Simulation summary

| Compound | System | Functional | Remark | ΔEB(O 1s, initial state) with respect to the pristine-film O average [eV] | ΔEB(O 1s, initial state) with respect to the same site in the defect-free cell [eV] |
|---|---|---|---|---|---|
| InGaZnO4 (amorphous, low density, 5.24 g/cm³) | O atom (bonded to 3 In and 1 Zn; 2.85 Å from the defect) at an O vacancy (charge 0; the missing O was bonded to 2 In and 2 Zn; nearest metals In at 2.1 Å, In at 2.1 Å, Zn at 2.5 Å, Zn at 2.6 Å and Ga at 3.7 Å) | DFT-r2SCAN | not checked against measurements; a learned potential made the glass; includes a lasting rearrangement of the glass; with the core hole its sign may differ | 0.76 | 0.24 |